ωB97X-D3(BJ) gives gaseous ScCl2(NEtMe)⁺ (doublet, rearranged, cation of: dichloro(ethylmethylamido)scandium) a closest Sc-Cl distance of 2.234 Å and a r(Sc-N) of 2.175 Å.